Computed values

r²SCAN predicts that W_Hf-Sr_Hf in ordered Hf₀.₅Zr₀.₅O₂ (Pc, monoclinic) (polar orthorhombic phase, Hf and Zr in alternate (001) planes, charge 0, atom: Sr with 8 O at 2.26 to 3.07 Å, part of the defect) has a net Bader charge on Sr in the ground state of 1.59 e.